Calculated properties

Q: What does ωB97X-D3(BJ) give for gaseous SnBrI2⁻ (singlet, anion of: bromodiiodotin)?
A: The d(Sn–Br) is 2.594 Å, the central atom–ligand distance d(Sn–I) is 2.785 Å, the angle subtended at Sn by Br and I is 97 degrees and the I–Sn–I valence angle is 97 degrees.